Simulation summary

O vacancy plus added NH near the interface between amorphous HfO₂ and the amorphous SiO₂ beneath it, within non-crystalline HfO₂, 1.2 Å from interface no. 1 by HSE06 (remark: one site in one model; a metastable level; the passivant doesn't stay bonded at the defect; the defect moves or rebonds away from this site; includes a wider rearrangement of the stack; an unsure charge correction; its depth differs with its charge; this method missed its lab check) => transition level above valence band of amorphous HfO2 (+5/+4) 2.47 eV